Calculated properties

## gaseous NiMe2(tmeda), name: dimethyl(tetramethylethylenediamine)nickel
binary-encounter-Bethe (BEB) theory on G0W0 levels//ωB97X-D3(BJ) results
remark: not checked against measurements
total electron ionization (EI) cross-section maximum: 35.5 Å²
electron energy at the ionization cross section maximum: 78 eV

## wurtzite Al$_{0.67}$Sc$_{0.33}$N(0001) thin-film capacitor with its top and bottom Pt(111) electrodes shorted together, 8 cation planes thick, ordered alloy with zigzag chains of the rarer cation, fcc Pt strained to fit the film, abrupt single-domain model, with W in place of the metal of the electrode's first plane at its top interface, polarized away from the top interface
PBEsol on r2SCAN+rVV10 geometries results
remark: not checked against measurements
shift in the top-interface electron SBH from the unmodified interface's: -1.06 eV

## an O vacancy with 2 La in place of 2 Hf beside it near the interface of amorphous HfO2 on amorphous In2O3, 5.4 Å into the amorphous HfO2 from interface 1
HSE06 hybrid DFT results
remark: one site in one model; a metastable level; involves a charge at which the stack's own anions bond to each other; this method missed its lab check
(+2/+1) charge transition level above the a-In$_{2}$O$_{3}$ VBM: 1.82 eV

## clean β-Si$_{3}$N$_{4}$ (0001) surface after reconstruction, one impact of a neutral 25 eV Ne atom, incident along the normal, aimed at a point 0.1 Å from the highest Si atom, on a line that passes 0.10 Å from Si 0.6 Å below the top and 1.66 Å from N at the top, slab at 0 K, depths below the host's highest atom, negative above it
r2SCAN molecular dynamics results
remark: one trajectory, not a mean
depth of the impinging particle after 0.8 fs of simulation time: -2.67 Å
depth of the impinging particle after 5 fs of simulation time: -2.02 Å
depth of the impinging particle after 9.3 fs of simulation time: -1.38 Å
depth of the impinging particle after 13.5 fs of simulation time: -0.76 Å
depth of the impinging particle after 17.2 fs of simulation time: -0.39 Å
depth of the impinging particle after 25.2 fs of simulation time: -0.50 Å

## amorphous Ga-Zn oxide (Ga:Zn = 2:1), Ga atom (with a share of the trapped electrons; neighbours O at 1.83, 1.86 and 1.91 Å; nearest metal Zn at 2.49 Å; 1.57 Å from the defect) at an O vacancy (charge 0; the missing O was bonded to 2 Ga and 1 Zn; nearest metals Ga at 1.5 Å, Ga at 1.6 Å, Zn at 1.6 Å, Zn at 3.7 Å and Ga at 3.8 Å)
r2SCAN meta-GGA results
remark: such values missed their lab check; a learned potential made the glass; the sign means little, as η is near 1
⁷¹Ga NMR quadrupolar coupling parameter C_Q: 13.0 MHz
quadrupolar asymmetry parameter η$_{Q}$: 0.88

## α-quartz GeO$_{2}$ in P3$_{1}$21, phosphorus at the germanium position neighboring hafnium at the germanium position, charge 0, spin 1/2, about C1 symmetry, nucleus: Ge with 4 O at 1.73 to 1.75 Å, 3.2 Å from the atom with the most spin
DD-PBE0 on HSE06 geometries results
remark: this charge is never the stable one; the isotropic part lacks core polarization
⁷³Ge isotropic HF parameter a: -29.4 MHz
⁷³Ge axial hyperfine parameter b (defined by A∥ = a + 2b): -1.14 MHz

## amorphous In-Ga-Zn-O (In:Ga:Zn = 2:1:3), O atom (bonded to 2 In and 2 Zn; 3.43 Å from the defect) at an O vacancy holding one H (charge +1; as H on metal; the missing O was bonded to 3 In; nearest metals In at 2.1 Å, In at 2.2 Å, In at 2.6 Å, Ga at 2.7 Å and Ga at 3.2 Å)
r2SCAN meta-GGA results
remark: such values missed their lab check; a learned potential made the glass
electric quadrupole coupling constant C_Q of the O-17 nucleus: 1.82 MHz
quadrupolar asymmetry parameter η$_{Q}$: 0.55

## orthorhombic Sb2Se3 in Pnma, interstitial N, with the pure elements as reservoirs
r2SCAN+rVV10 with HSE06 band edges results
remark: a lower state may be missing; not checked against measurements
formation energy ΔE$_{f}$ with the Fermi level at the center of the bandgap: 1.93 eV
q minimizing the formation energy E$_{f}$(q) at E$_{F}$ = E$_{g}$/2 above the VBM: -1 e

## (OH + H)/Si$_{0.5}$Ge$_{0.5}$(100) (Si–OH and Ge–H on each dimer, alternate sides of the row), Hf atom (in C8H25HfN4; bonded to 4 N, and to O of the surface) of reacted Hf(NMe2)4 (turned into C8H25HfN4 (with H from the slab, on O)), coverage 0.82 per nm²
r2SCAN+rVV10 results
remark: one random arrangement of the alloy; other products may be lower
shortest Hf–N bond: 2.04 Å
maximum Hf–N bond length: 2.49 Å
interatomic distance of the Hf-O bond (adsorbate to substrate): 1.98 Å
vertical offset Δz from the highest non-H atom of the pre-adsorption surface: 1.9 Å

## AlN in F$\bar{4}$3m, in tension along [111], other stresses relaxed
r2SCAN meta-GGA results
bond distance r_Al–N (bond with the largest elongation, ε$_{tensile}$ = 12.5%): 2.124 Å
bond distance r_Al–N (bond with the largest elongation, ε$_{tensile}$ = 15%): 2.213 Å
bond distance r_Al–N (bond with the largest elongation, ε$_{tensile}$ = 16.2%): 2.263 Å
bond distance r_Al–N (bond with the largest elongation, ε$_{tensile}$ = 17.5%): 2.319 Å

## monoclinic ZrO$_{2}$, barium at the zirconium position, net spin 0 μB at charge 0 and 1 μB at charge -1
DD-r2SCAN results
remark: one charge is never the lowest (negative U); the carrier changes its orbital on the way; from an extrapolated curve; such barriers missed their lab check, and real ones can be far lower
height of the crossing point above the initial-state minimum in the configuration coordinate diagram, electron capture at q = 0: 0.00 eV
non-radiative electron-capture barrier by Marcus theory, starting from charge state 0: 0.04 eV

## InGaZnO$_{4}$ in P2/m, oxygen self-interstitial neighboring the oxygen self-interstitial, with its cations ordered, net spin 1 μB at charge +1 and 0 μB at charge 0
HSE06 hybrid DFT results
remark: one charge is never the lowest (negative U); the pair isn't bound at some charges
ΔQ (+1/0): 4.77 amu^½ Å
largest single-atom relaxation between charge states +1 and 0: 0.68 Å

## AlCl3 adsorbed on Al/Cu-terminated η2-CuAl(001) (axes b < c < a)
RPBE//rev-vdW-DF2 results
remark: the same calculation in rev-vdW-DF2 missed its lab check on binding energies
G$_{ads}$ (harmonic), 10 Pa, 200 °C: -0.15 eV
G$_{ads}$ (harmonic), 10 Pa, 300 °C: 0.09 eV
G$_{ads}$ (harmonic), 10 Pa, 400 °C: 0.34 eV

## hexagonal BN, antisite nitrogen on the boron sublattice neighboring antisite nitrogen on the boron sublattice, at the measured lattice, charge -1, spin 1/2, about C1 symmetry, nucleus: B with 3 N at 1.43 to 1.45 Å, 2.43 Å from the atom with the most spin
HSE06 hybrid DFT results
remark: a lower, rearranged state exists; in a test radical the isotropic part was over 25% off the all-electron value
boron-11 hyperfine tensor eigenvalue closest to zero: 14.5 MHz
intermediate-magnitude principal value of the ¹¹B hyperfine tensor: 15.5 MHz
principal ¹¹B hyperfine coupling constant with the largest absolute value: 21.3 MHz
core-polarization contribution to the ¹¹B isotropic hyperfine coupling constant: -1.06 MHz

## dissociation of adsorbed SiHCl$_{3}$ into adsorbed SiCl$_{3}$ and adsorbed H on Si-terminated MnP-type RhSi(011) (axes b < a < c) precovered with 12.6 Si atoms/nm², 1.58 nm² cell
rev-vdW-DF2 results
remark: the search may have missed a lower arrangement of the layer
TS Si···H distance (bond cleavage): 1.60 Å
transition-state imaginary-mode wavenumber with immobile slab atoms, sign dropped: 109 cm-1
net Bader charge on the adsorbate in the activated complex: -0.31 e
ZPE(TS) − ZPE(reactant state): -0.07 eV

## beta-Ga$_{2}$O$_{3}$, zinc at the gallium position neighboring tin at the gallium position, charge +1, spin 1/2, on the Ga site with 4 O at a mean 1.84 Å and the Ga site with 6 O at a mean 2.00 Å, about Cs symmetry, nucleus: O with 1 Zn at 2.02 Å and 2 Ga at 2.05 Å, with the most spin
DD-PBE0 on HSE06 geometries results
¹⁷O isotropic hyperfine coupling constant: -52.4 MHz
anisotropic ¹⁷O hyperfine coupling constant b (A∥ = a + 2b): -130 MHz
¹⁷O NQCC: -14.0 MHz
integrated spin magnetization in the atom's Voronoi volume: 0.884 electrons